Simulation summary

HSE06 run on InGaZnO4 (IGZO) in P2/m, Ga-site Fe, Ga and Zn ordered in rows, charge 0, spin 5/2, about Cs symmetry, nucleus: O with 1 Ga at 1.87 Å, 2 Zn at 1.98 Å and 1 Fe at 2.17 Å, 2.17 Å from the atom with the most spin finished: principal component of A(¹⁷O) with the smallest absolute value = -4.52 MHz, intermediate-magnitude principal value of the ¹⁷O hyperfine tensor = -4.74 MHz, ¹⁷O A-tensor eigenvalue of largest magnitude = -13.0 MHz, core correction A_1c to the ¹⁷O Fermi-contact hyperfine coupling = 1.80 MHz
HSE06 run on monoclinic ZrO2 in P21/c, vacancy of O next to a vacancy of Zr, charge -1, spin 1/2, on the O site with 3 Zr at a mean 2.09 Å, about C1 symmetry, nucleus: O with 3 Zr at 2.06 to 2.17 Å, 2.6 Å from the atom with the most spin (remark: this charge is never the stable one) finished: principal component of A(¹⁷O) with the smallest absolute value = -3.75 MHz, intermediate-magnitude principal value of the ¹⁷O hyperfine tensor = -4.01 MHz, ¹⁷O A-tensor eigenvalue of largest magnitude = -26.8 MHz, core correction A_1c to the ¹⁷O Fermi-contact hyperfine coupling = 6.21 MHz
HSE06 run on monoclinic hafnium oxide in P2_1/c, Mo at an interstitial site, charge +1, spin 1/2, about C1 symmetry, nucleus: O with 4 Hf at 2.15 to 2.40 Å and 1 Mo at 2.20 Å, 2.2 Å from the atom with the most spin finished: principal component of A(¹⁷O) with the smallest absolute value = 0.78 MHz, intermediate-magnitude principal value of the ¹⁷O hyperfine tensor = 1.81 MHz, ¹⁷O A-tensor eigenvalue of largest magnitude = -5.80 MHz, core correction A_1c to the ¹⁷O Fermi-contact hyperfine coupling = 0.94 MHz
HSE06 run on HfZrO4 (HZO) in Pc, N at an interstitial site, polar orthorhombic phase, Hf and Zr in alternate (001) planes, charge -2, spin 1/2, about C1 symmetry, nucleus: O with 1 N at 2.05 Å, 3 Zr at 2.12 to 2.75 Å and 1 Hf at 2.14 Å, part of the defect, 2.05 Å from the atom with the most spin (remark: this charge is never the stable one) finished: principal component of A(¹⁷O) with the smallest absolute value = -54.8 MHz, intermediate-magnitude principal value of the ¹⁷O hyperfine tensor = -55.2 MHz, ¹⁷O A-tensor eigenvalue of largest magnitude = -157 MHz, core correction A_1c to the ¹⁷O Fermi-contact hyperfine coupling = 28.5 MHz